DFT results

We ran HSE06 ΔSCF on an O atom (bonded to 3 Al at 1.80 to 1.82 Å; 2.4 Å from the defect's centre; 3.9 Å into the amorphous Al2O3 from the other interface) at an O vacancy (charge 0; 5.1 Å into the amorphous Al2O3 from the interface) in a stack of a-HfO2 on a-Al2O3 (remark: atoms' shifts narrowly missed their lab check; one small model of the interface) and found that its O 1s chemical shift from the average binding energy in the bulk-like region of the amorphous Al2O3 in the absence of the defect is 0.02 eV.
When Al(C2H5)Cl2 adsorbed on the Al/Cu-terminated (001) surface of η2-CuAl, indexed with b < c < a is calculated with optB88-vdW//rev-vdW-DF2 (remark: the same calculation in rev-vdW-DF2 missed its lab check on binding energies), the harmonic Gibbs free energy of adsorption at 10 Pa and 200 °C is -0.85 eV, the harmonic Gibbs free energy of adsorption at 10 Pa and 300 °C is -0.57 eV and the harmonic Gibbs free energy of adsorption at 10 Pa and 400 °C is -0.30 eV.
We ran rev-vdW-DF2 on CH3OH adsorbed on the Mo(321) surface precovered with 3.0 × 10^14 (CH3)3CN/cm² (cell cross-section 1.67 nm^2) (remark: this method missed its lab check on clean surfaces; the layer has a lower arrangement that the search missed; the search may have missed a lower arrangement of the layer) and found that its energy of adsorption (negative = exothermic) is -0.87 eV.
When an isolated Os⁰–Ir⁰ atom pair (lowest electronic state found, interaction energy divided by the bare nuclear Coulomb repulsion) is calculated with scalar-relativistic r²SCAN (remark: not checked against measurements), the screening function at r = 1 Å is 0.00355.
When an oxygen–oxygen defect pair (O_i–O_i) in bixbyite In2O3 (defect charge -2, C1 point symmetry) is calculated with PBEsol at r²SCAN's lattice, the length of the defect's shortest oxygen–oxygen bond in a supercell of 80 sites with one k-point is 1.488 angstrom and the average O–In bond length over 4 neighbors, defect's O closest to In, 80-site supercell, single k-point is 2.146 angstrom.
We ran HISS on a Si dangling bond (backed by three Si, a centre of the Pb family) near the interface of SiO2 on Si0.75Ge0.25(110) strained to the silicon lattice (0.7 Å into the Si0.75Ge0.25 from interface 2, total charge 0, reaction: Si• + H2O → Si-OH + H) (remark: one path at one site in one model; the bonds that change differ from those named; the released atom ends up bonded, not free; the products have a lower arrangement; not checked against measurements) and found that its energy change from the isolated neutral dangling bond and gaseous H2O to the final state is 0.69 eV.
When a tin–vacancy defect pair (Sn_Ga–V_O) in beta-Ga2O3 (C2/m) (occupying the Ga(6 O, mean 2.00 Å) and O(4 Ga, mean 2.01 Å) sites, net magnetization 1 μB in charge state +2 and 0 μB in charge state +1, metastable configuration in charge states +2 and +1) is calculated with r2SCAN (remark: one charge is never the lowest (negative U); the pair isn't bound at some charges; such values missed their lab check), the E(q = +2, R_eq of q = +1) − E(q = +2, R_eq of q = +2) is 1.19 eV, the Huang–Rhys factor on the q = +2 potential energy surface, starting from the q = +1 structure is 47, the effective phonon energy ħΩ in charge state +2, along the +2/+1 configuration coordinate is 21 meV, the E(q = +1, R_eq of q = +2) − E(q = +1, R_eq of q = +1) is 1.02 eV, the Huang–Rhys factor on the q = +1 potential energy surface, starting from the q = +2 structure is 39 and the effective phonon energy ħΩ in charge state +1, along the +2/+1 configuration coordinate is 21 meV.
We ran r2SCAN on an O atom (bonded to 2 Ga and 1 Zn; 2.99 Å from the defect) at an O vacancy holding two H (charge 0; as two H on metals; the missing O was bonded to 2 Ga and 1 Zn; nearest metals Ga at 1.8 Å, Zn at 2.0 Å, Ga at 2.8 Å, Zn at 3.2 Å and Zn at 3.3 Å) in amorphous Ga-Zn oxide (Ga:Zn = 1:5) (remark: not checked against measurements; a learned potential made the glass; includes a lasting rearrangement of the glass; with the core hole its sign may differ) and found that its O 1s binding energy shift in the initial-state approximation, relative to the O mean in the pristine film is 0.52 eV and its ΔE_B(O 1s, initial state) with respect to the same site in the defect-free cell is 0.20 eV.
We ran r²SCAN+rVV10 on a shorted capacitor of tetragonal (P4mm) PbZr0.5Ti0.5O3 (001) between Co-ended CoAl(001) electrodes (16 cation planes thick, ending in (Zr,Ti)O2 below and PbO above, ordered alloy, CsCl-type CoAl strained to fit the film, abrupt single-domain model, at the top electrode) (remark: this method missed its lab check; sensitive to spin; a band edge is near the Fermi level in r2SCAN+rVV10, so carriers may spill into the film; includes any change in the interface's bonding) and found that its change in electron barrier height on polarisation reversal (pointing away from the electrode minus towards it) is 1.08 eV and its effective interfacial screening length is 0.065 angstrom.
When brittle cleavage along a (100) sheet of Cl solutes occupying N lattice sites in TiN (Fm-3m) (1 Cl per 4 primitive 2D cells (2.79 nm⁻²), neutral cell, 2.12 Å interlayer gap at the cut, mixed Ti/N termination on both sides, Cl at the relaxed free surface after fracture) is calculated with r2SCAN, the net Bader charge of chlorine is -0.79 e, the closest Cl-Ti contact is 2.73 angstrom and the vertical position of Cl with respect to the outermost host atom (positive outward) is 1.48 angstrom.
We ran ωB97M-V/SMD//B3LYP-D4 on the SiF2-NH Si-N bond of the silicon nitride model ring SiF2NH(SiH2NH)3 broken by HF with H3O⁺ in water (3 additional explicit water molecules, 1 M preassociated etchant, associative pathway) (remark: this method missed its lab check; another path, with a much lower barrier, may be taken instead; ωB97M-V's Si-N barriers are far below those from measured etch rates) and found that its Gibbs free energy of activation ΔG‡ at 25 °C for the greatest climb from the reactants or any previously reached minimum is 33.1 kJ/mol and its log₁₀(k_TST/s⁻¹) per bond (25 °C, [preassociated etchant] = 1 M) is 7.0.
We ran r²SCAN-D4/SMD//B3LYP-D4 on the reaction of TiF3(OSi(OH)3) with H3PO4 in water to give TiF3(OP(O)(OH)2) and Si(OH)4 (non-ionized species at 1 mol·L⁻¹ in pure water, solvent not modeled explicitly) (remark: checked against only a few measurements) and found that its Gibbs free energy of reaction at 25 °C is 9.2 kJ/mol.
We ran HSE06 ΔSCF on r²SCAN+rVV10 geometries on a surface Hf atom (bonded to 5 O, and to O of the adsorbate; 1.8 Å below the adsorbate-free surface's top heavy atom) beside reacted acetylacetone (enol) (split into C5H7O2 (on Hf) and H (on O)) on bare amorphous HfO2 (coverage 0.84 per nm²) (remark: its lab check passed, but had no case like this; one small patch, and a learned potential made the glass; its calibration, in a metal, may not carry over; other products may be lower; less sure for a transition metal in a compound) and found that its Hf 4f7/2 binding energy (referenced to the vacuum level of the adsorbate-free surface, calibrated to one measured line) is 22.11 eV.
We ran HSE06 on V_O–N complex near the a-HfO2/a-SiO2 interface (5.5 Å into the a-HfO2 from interface 1) (remark: one site in one model; a metastable level; includes a wider rearrangement of the stack; this method missed its lab check) and found that its E(+2/+1) − E_V, with E_V of amorphous HfO2 is 2.31 eV.
We ran r²SCAN+rVV10 on B/Gd co-doped rocksalt AlN with 4.17% B and 4.17% Gd on the cation sites (zero pressure, one Al44B2Gd2N48 SQS) (remark: not checked against measurements) and found that its lattice constant a is 4.101 angstrom.
When Ga on Ge's site next to S on Ge's site in diamond-cubic Ge (Fd-3m) (at the measured lattice, charge 0, spin 1/2, about C3v symmetry, nucleus: Ge with 3 Ge at 2.45 to 2.46 Å and 1 S at 2.48 Å, with the most spin, mean of 3 alike) is calculated with PBEsol on HSE06 geometries (remark: the cell is far too small for this state; sensitive to the k-mesh), the N↑ − N↓ in the atom's Voronoi cell is 0.072 electrons.
When an O atom (bonded to 2 In, 1 Ga and 1 Zn at 1.86 to 2.35 Å) in amorphous In-Ga-Zn oxide (In:Ga:Zn = 5:1:6) (defect-free, quenched sample 5) is calculated with HSE06 on r²SCAN geometries (remark: such values missed their lab check; a learned potential made the glass), the ¹⁷O QCC (C_Q) is 2.85 MHz.
We ran HSE06 on r²SCAN geometries on a Ga atom (bonded to 4 O; 3.83 Å from the defect) at an O vacancy with one H 3.4 Å away (charge -1; as H on metal; the missing O was bonded to 2 Ga and 2 Zn; the metals nearest to the vacant site are Zn at 1.3 Å, Zn at 1.6 Å, Ga at 2.3 Å, In at 2.8 Å and Ga at 3.2 Å) in a-InGaZnO4 (cooling rate 3 K/ps) (remark: such values missed their lab check; a learned potential made the glass; it may ionize in a larger cell; metals trap two of the electrons, and in HSE06 such forms are almost never as stable as charge +1; the sign means little, as η is near 1) and found that its ⁷¹Ga C_Q is 18.7 MHz.
We ran HSE06 ΔSCF on r²SCAN+rVV10 geometries on a surface Ta atom (bonded to 5 O, and to N of the adsorbate; 3.7 Å below the adsorbate-free surface's top heavy atom) beside intact adsorbed SiMe3(NMe2) on a-Ta2O5 with OH coverage of 4.7 nm⁻² (adsorption density 0.79 nm⁻²) (remark: its lab check passed, but had no case like this; one small patch, and a learned potential made the glass; the surface is metastable, as it has a lower form; at best metastable, as a reacted form is lower; less sure for a transition metal in a compound) and found that its Ta 4f7/2 binding energy shift relative to the substrate peak is -0.31 eV.
When a lithium–sulfur defect pair (Li_Ga–S_N) in GaN (charge 0, spin 1/2, about Cs symmetry, nucleus: Ga with 4 N at 1.94 to 1.96 Å, 3.51 Å from the atom with the most spin, mean of 2 alike) is calculated with r²SCAN on HSE06 geometries (remark: the isotropic part lacks core polarization; in a test radical the isotropic part was over 25% off the all-electron value), the ⁶⁹Ga isotropic hyperfine coupling is -7.11 MHz and the dipolar hyperfine coupling T(⁶⁹Ga) (A∥ = A_iso + 2T) is 0.38 MHz.
When an O vacancy with added 2 H near the interface of Al2O3 on cation-terminated In0.5Ga0.5As(001) (0.1 Å into the In0.5Ga0.5As from interface 1, the upper cation-terminated (001) face of In0.5Ga0.5As against Al2O3) is calculated with TASK (remark: one site in one model; shallow levels aren't counted), the lowest-energy charge state with the Fermi level at the In0.5Ga0.5As valence band edge is 2 e and the stable charge state for the Fermi level at the In0.5Ga0.5As conduction band minimum is 0.00 e.
When hydrogen-doped TiO2 in the anatase (I41/amd) structure (H on 3.12% of O sites, 1.8×10²¹ H atoms per cm³) (periodic dopants in the neutral charge state, lattice vectors of the r2SCAN-relaxed undoped host, spin-orbit effects omitted) is calculated with HSE06 on r²SCAN geometries (remark: this method missed its lab check), the electron conductivity effective mass is 1.07 m_0 and the unscreened plasma frequency is 1.53 eV.
When a Zn atom (bonded to 4 O; 3.30 Å from the defect) at an O vacancy (charge +2; the missing O was bonded to 2 Ga and 1 Zn; nearest metals Zn at 2.2 Å, Ga at 2.4 Å, Ga at 2.9 Å, Zn at 3.3 Å and Ga at 3.3 Å) in amorphous Ga-Zn-O with Ga:Zn = 5:1 is calculated with LAK on r²SCAN geometries (remark: such values missed their lab check; a learned potential made the glass; includes a lasting rearrangement of the glass), the nuclear quadrupole coupling constant C_Q of ⁶⁷Zn is 34.5 MHz.
When aqueous Al-N scission with HCl as the etching species (Al(OH)2(H2O)-NHAl(OH)2(H2O) cluster for AlN) (3 extra explicit H2O, [preassociated etchant] = 1 M, direct route, no adduct) is calculated with ωB97M-V/SMD//B3LYP-D4 (remark: this method missed its lab check; the metal has fewer neighbors than in many solids, so may react far more easily than its film; the metal may hold too few waters; ωB97M-V's barriers on metals are below measured ones; forms with a further bridge, which can be much lower, were left out), the Gibbs free energy of activation ΔG‡ at 25 °C for the greatest climb from the reactants or any previously reached minimum is 61.8 kJ/mol and the log₁₀(k_TST/s⁻¹) per bond (25 °C, [preassociated etchant] = 1 M) is 2.0.
When an N vacancy near the interface of amorphous Al2O3 on amorphous Si3N4 (1.2 Å into the amorphous Si3N4 from interface 2, at a site bonded to 3 Si) is calculated with HSE06 (remark: one site in one model; a metastable level; the defect moves or rebonds away from this site; this method missed its lab check), the E(0/-1) − E_V, with E_V of amorphous Al2O3 is 4.29 eV and the E_c − E(0/-1), amorphous Al2O3 is 1.14 eV.
When La_i in amorphous Ru46W28N26 (largest-void insertion with ionic relaxation, mean of the per-site values) is calculated with RPBE on r²SCAN geometries (remark: not checked against measurements; a learned potential made the glass; an estimate, as the glass settled further at some sites), the solution energy relative to bulk La is -1.70 eV.
When the gas-phase protolysis Rh(MeCp)(chd) + CH3SH → Rh(CH3S)(chd) + MeCpH (MeCpH: 1-methylcyclopentadiene, chd: 1,3-cyclohexadiene) is calculated with r²SCAN-D4//ωB97X-D3(BJ) (remark: the same calculation in ωB97M-V missed its lab check on transition metals' reaction enthalpies), the ΔH_rxn at 298 K is 114.0 kJ/mol.
We ran r²SCAN+rVV10 on polar orthorhombic (Pca21) HfO2 with Er on 6.25% of the cation sites and compensating vacancies on 1.56% of the O sites ((111) film at -2% biaxial strain, one quasi-random Hf30Er2O63 cell, lowest unconstrained path found for polarization reversal in 32 formula units) (remark: not checked against measurements) and found that its polarization switching barrier is 35.9 meV per formula unit.
When the band of the antisymmetric N-H stretch of hydrogen-bonded NH2 bonded to Hf and Si (one mode per cell) at the reacting site before the step N-HfCl3* + N2H4 → N-HfCl2(NHNH2)* + HCl (earlier: HfCl4 binds at N-H and loses Cl as HCl) on β-Si3N4(0001) with 6.0 NH2/nm² and 6.0 NH/nm² (supercell cross-section 1.5 nm²) is calculated with PBEsol (remark: not checked against measurements; rough, from few k-points), the absolute IR intensity A per cell (E ∥ surface, both directions summed) is 350 km/mol.
When initially bare AlN(10-10), after adsorbing 13.0 Cl per nm² (0.93 nm² cell) is calculated with r²SCAN+rVV10 (remark: a rebuilt layer, which a real surface needn't reach), the change in the vacuum level from the unmodified surface, with potentials aligned deep in the slab is 2.45 eV.
When (Be, Hf)-codoped w-GaN with Be on 16.7% and Hf on 16.7% of cation sites (zero stress, one Ga32Be8Hf8N48 special quasirandom structure (SQS), single-domain) is calculated with PBEsol (remark: not checked against measurements), the piezoelectric tensor component e33 is 1.96 C/m2, the piezoelectric tensor component e31 is -0.55 C/m2, the piezoelectric tensor component e15 is -0.21 C/m2 and the piezoelectric modulus e31,f of a laterally clamped film is -1.42 C/m2.
When BN (P63/mmc) (layered hexagonal structure, in tension along [10-10], other stresses relaxed) is calculated with r²SCAN+rVV10, the strain perpendicular to both the pulling direction and [-12-10] at 1% axial extension is 0.0 %, the strain perpendicular to both the pulling direction and [-12-10] at 2.5% axial extension is -0.1 %, the strain perpendicular to both the pulling direction and [-12-10] at 5% axial extension is -0.2 %, the strain perpendicular to both the pulling direction and [-12-10] at 7.5% axial extension is -0.5 %, the strain perpendicular to both the pulling direction and [-12-10] at 10% axial extension is -0.6 % and the strain perpendicular to both the pulling direction and [-12-10] at 12.5% axial extension is -1.5 %.